| Crystal | Symmetry | Case | Method | Net spin moment of the cell [μB] | Largest spin moment on one atom [μB] |
|---|---|---|---|---|---|
| Sr2GaSbO6 | I4/m | neutral Sb vacancy, 40-atom cell | PBEsol+D3(BJ) | 5 | 0.613 |